aqueous oxidation of the Si-Si bond of Si(SiH3)(SnH3)(OH)-SiH3 (a cluster model of SiGeSn) by peracetic acid, extra explicit H2O: 3, etchant: 1 mol/L, reaction type: multistep oxidation
functional: ωB97M-V/SMD//B3LYP-D4
remark: this method missed its lab check; the change with temperature is unreliable
Gibbs energy barrier at 80 °C (largest rise from the reactants or any minimum reached first): 95.6 kJ/mol
log10 of the Eyring rate per bond in s⁻¹ (80 °C, 1 mol/L of etchant): -1.3

bare Mo(110) slab, surface Mo atom (bonded to 10 Mo, and to C and O of the adsorbate; 0.1 Å above the adsorbate-free surface's top heavy atom; one of 6 alike) beside the adsorbed product of the step W(CO)6 → W(CO)5* + CO*, θ = 0.89 nm⁻²
functional: RPBE ΔSCF on r2SCAN+rVV10 geometries
remark: its lab check passed, but had no case like this; the product may have lower forms
core-level Mo 3d5/2 binding energy (from the Fermi level, calibrated to one measured line): 227.81 eV
core-level Mo 3d5/2 binding-energy shift (relative to the substrate's own line): -0.09 eV

an O vacancy near the interface of amorphous Al2O3 on amorphous In3GaZn2O8, 6.7 Å into the amorphous In3GaZn2O8 from interface 2, at a site bonded to 4 In
functional: hybrid DFT (HSE06)
remark: one site in one model
net spin moment (charge state 0): 0.00 μB
shortest distance across the vacancy, In-In (charge state 0): 2.85 Å

bare Ru(0001) slab, surface Ru atom (bonded to 9 Ru, and to 2 C and W of the adsorbate; 0.1 Å above the adsorbate-free surface's top heavy atom) beside intact adsorbed W(CO)6, θ = 0.99 nm⁻²
functional: r2SCAN+rVV10
remark: at best metastable, as a reacted form is lower
shortest bond length Ru-Ru: 2.64 Å
longest bond length Ru-Ru: 2.78 Å
shortest bond length Ru-C (to the adsorbate): 2.10 Å
longest bond length Ru-C (to the adsorbate): 2.36 Å
bond length Ru-W (to the adsorbate): 2.75 Å

amorphous In-Ga-Zn oxide (In:Ga:Zn = 2:1:1), O atom (bonded to 2 In, 1 Ga and 1 Zn; 3.41 Å from the defect) at an O vacancy (charge 0; the missing O was bonded to 1 In, 1 Ga and 2 Zn; nearest metals In at 1.5 Å, Ga at 1.8 Å, Zn at 1.8 Å, Zn at 2.8 Å and Ga at 3.7 Å)
functional: DFT (r2SCAN)
remark: not checked against measurements; a learned potential made the glass; with the core hole its sign may differ
initial-state O 1s binding-energy shift (relative to its element's mean in the defect-free film): -0.01 eV
initial-state O 1s binding-energy shift (relative to the same atom without the defect): 0.02 eV

gas-phase ion-pair formation e⁻ + GaHEt → GaEt⁺ + H⁻ + e⁻
functional: PBE0-D3(BJ)//ωB97X-D3(BJ)
remark: not checked against measurements
thermochemical threshold energy at 0 K: 8.34 eV

wurtzite AlN in P6$_3$mc, #186, vacancy–H defect pair ($\mathrm{V_{N}}$–$\mathrm{H_{i}}$), charge +1, spin 1/2, about C1 symmetry, nucleus: Al with 1 H at 1.79 Å and 3 N at 1.84 to 1.85 Å, 3.43 Å from the atom with the most spin
functional: hybrid DFT (HSE06)
remark: this charge is never the stable one
quadrupole coupling eQVzz/h of ²⁷Al: 19.5 MHz
field-gradient asymmetry η: 0.18
net spin on the atom (in its Voronoi cell): 0.017 electrons
net s spin on the atom (in its PAW sphere): 0.003 electrons
net p spin on the atom (in its PAW sphere): 0.008 electrons
net d spin on the atom (in its PAW sphere): 0.005 electrons

*COOH → *CO$_2$ + *H on the Al/Rh-terminated RhAl(110) facet
functional: harmonic transition-state theory on optB88-vdW//rev-vdW-DF2
remark: the same calculation in rev-vdW-DF2 missed its lab check on barriers
log10 of the forward rate constant in s⁻¹ (200 °C): 3.5
log10 of the forward rate constant in s⁻¹ (300 °C): 5.2
log10 of the forward rate constant in s⁻¹ (400 °C): 6.4
log10 of the backward rate constant in s⁻¹ (300 °C, per site at unit coverages): 3.0

diffusion of the O self-interstitial along the (-111) twin boundary in monoclinic ZrO2, charge -2
functional: DFT (PBEsol)
remark: not checked against measurements; no finite-size charge correction; the two grains differ in potential
migration barrier (along [101]): 1.28 eV
migration barrier (in the plane, perpendicular to [101]): 1.28 eV
migration barrier in the easiest direction minus the bulk's: 1.08 eV

surface-bound SiCl$_2$F$_2$ on silicon-terminated NbSi$_2$(10$\bar{1}$2)
functional: detailed balance with unit sticking on optB88-vdW//rev-vdW-DF2
remark: the same calculation in rev-vdW-DF2 missed its lab check on binding energies
log10 of the desorption rate constant in s⁻¹ (200 °C): 12.2
log10 of the desorption rate constant in s⁻¹ (300 °C): 12.7
log10 of the desorption rate constant in s⁻¹ (400 °C): 13.1

α-cristobalite SiO$_2$(101) surface with 4.9 single silanol groups per nm², band of the O-H stretch of hydrogen-bonded OH bonded to Si (2 modes per cell) at the reacting site before the step Hf-O-H* + ZrCl4 → Hf-O-ZrCl3* + HCl (earlier: HfCl4 binds at O-H and loses Cl as HCl, then H2O replaces the grafted group's Cl with OH, releasing HCl (three times)), cell area 1.6 nm²
functional: DFT (PBEsol)
remark: such values missed their lab check in r2SCAN+rVV10
harmonic wavenumber (intensity-weighted mean): 3069 cm-1

the gas-phase ion-pair formation e⁻ + SiF2(NEt2) → SiF2⁻ + NEt2⁺ (rearranged) + e⁻
functional: B2GP-PLYP-D3(BJ)//ωB97X-D3(BJ)
remark: not checked against measurements
thermochemical threshold energy at 0 K: 6.87 eV

the gas-phase reaction CH3CH(CH3)NCHCH3 → CH3CHCH2 + CH3CHNH
functional: PBE0-D3(BJ)
remark: not checked against measurements
reaction enthalpy at 298 K: 101.1 kJ/mol
reaction entropy at 298 K and 1 bar: 174 J/(mol K)

gaseous [Au(iPr-fmd)]2, iPr-fmd: N,N'-diisopropylformamidinato
functional: PBE0-D3(BJ)
dipole moment: 0.01 D
HOMO energy: -5.31 eV
calculated HOMO-LUMO gap: 5.02 eV
zero-point energy: 1144.6 kJ/mol
standard entropy at 298 K: 712 J/(mol K)
harmonic wavenumber of the strongest infrared band: 1684 cm-1

non-crystalline RuO$_2$ skin on Ru(0001) carrying 3.8 OH groups per nm² (native oxide of ruthenium, modelled), reaction Ru(tmm)(CO)3 → Ru(tmm)(CO)2* + CO (Ru(tmm)(CO)3 = tricarbonyl(trimethylenemethane)ruthenium) at a full inhibitor layer of butanethiol (bound by BuSH + OH* → C4H9S* + H2O; 3.8 per nm²), less one molecule per cell,, in-plane cell area 1.57 nm², pressure of the gas 10 Pa
functional: transition-state theory on optB88-vdW//r2SCAN+rVV10
remark: not checked against measurements; a spectator ligand has slipped on or left its metal; an unconfirmed saddle; its electronic state is in doubt; one patch of a glass that a learned potential made; the reference layer relaxed to a lower form; with estimated vibrations
log10 of the net rate per site in s⁻¹, ignoring competing reactions (150 °C): -23.9
log10 of the net rate per site in s⁻¹, ignoring competing reactions (250 °C): -19.6
log10 of the net rate per site in s⁻¹, ignoring competing reactions (350 °C): -16.6

Ir in Fm-3m, step along [010] on the (100) surface, unreconstructed, one layer high, from the vicinal (401) surface with terraces 7.7 Å wide
functional: RPBE on rescaled PBEsol geometries
remark: such dipoles came out smaller than the few measured ones
step dipole moment per period (positive if it lowers the work function): 0.274 D

beta-Si3N4 in P63/m, Mg on Si's site next to a vacancy of N, on the N site with 3 Si neighbours at a mean 1.73 Å, net spin 1 μB at charge 0 and 0 μB at charge -1
functional: HISS
remark: one charge is never the lowest (negative U); such values missed their lab check
effective phonon energy (charge 0, along the 0/-1 configuration coordinate): 27 meV
relaxation energy (charge -1, from the geometry of charge 0): 2.04 eV
Huang Rhys factor (charge -1, from the geometry of charge 0): 45
effective phonon energy (charge -1, along the 0/-1 configuration coordinate): 42 meV
emission width at 0 K (electron capture at charge 0): 0.65 eV

bimolecular gas-phase abstraction step SiH$_3$ + SiHCl$_3$ → SiH$_3$Cl + SiHCl$_2$
functional: PBE0-D3(BJ)//ωB97X-D3(BJ)
remark: the same calculation in ωB97M-V missed its lab check on activation energies
activation enthalpy at 298 K (from separated reactants, doublet path): 59.1 kJ/mol

gaseous Ga(NEt2)
functional: PBE0-D3(BJ)
dipole moment: 1.01 D
HOMO energy: -5.95 eV
calculated HOMO-LUMO gap: 5.00 eV
zero-point energy: 361.1 kJ/mol
standard entropy at 298 K: 369 J/(mol K)
harmonic wavenumber of the strongest infrared band: 2953 cm-1

atomic H adsorbed on bare Au(111), coverage 0.86 per nm²
functional: vdW-DF2
remark: the real surface's reconstruction is left out
shortest bond from adsorbate H to surface Au: 1.89 Å

amorphous In-Ga-Zn-O (In:Ga:Zn = 1:3:6), O atom (neighbours Ga at 1.80 Å (which has 4 O), Zn at 1.96 Å (5 O), In at 2.14 Å (5 O)), defect-free, melt-quenched sample 2, broadened by 1 eV, energy scale aligned to the experimental peak of ZnO
functional: r2SCAN with a full core hole
remark: such values missed their lab check; a learned potential made the glass
onset of the O K-edge absorption (where the cross-section reaches 0.25 Mb): 531.95 eV
centroid of the O K-edge absorption (over 528 to 548 eV): 538.35 eV
peak energy of the O K-edge absorption (1st of 3 peaks): 533.5 eV
peak energy of the O K-edge absorption (2nd of 3 peaks): 535.5 eV
peak energy of the O K-edge absorption (3rd of 3 peaks): 538.4 eV

MoSi$_2$(10$\bar{1}$1) surface reaction SiBr$_2$I$_2$* → SiBrI$_2$* + Br* (hexagonal crystal structure, Si-terminated slab)
functional: RPBE//rev-vdW-DF2
remark: the surface itself rearranges
energy of the transition state relative to the gas-phase reactant: 1.08 eV

polar orthorhombic (Pca21) ZrO$_2$ with Ca on 3.12% of the cation sites and compensating vacancies on 1.56% of the O sites, +1% biaxially strained (111) film, disorder represented by a single Zr$_{31}$CaO$_{63}$ SQS, concerted polarization flip via Pbcm as the oxygens pass between cations from one side of their plane to the other
functional: HSE06 on r2SCAN+rVV10 geometries
remark: not checked against measurements
switching barrier: 165.9 meV per formula unit

aqueous cleavage of the Si-N bond of Si(NH2)2F-NHSiH3 (a cluster model of silicon nitride) by water (helped by acetic acid), 3 additional explicit water molecules, 1 M etchant, associative pathway, not the lowest path found
functional: LC-ωPBE-D3(BJ)/SMD//B3LYP-D4
remark: this method missed its lab check; ωB97M-V's Si-N barriers are far below those from measured etch rates
Gibbs energy barrier at 25 °C (largest rise from the reactants or any minimum reached first): 34.8 kJ/mol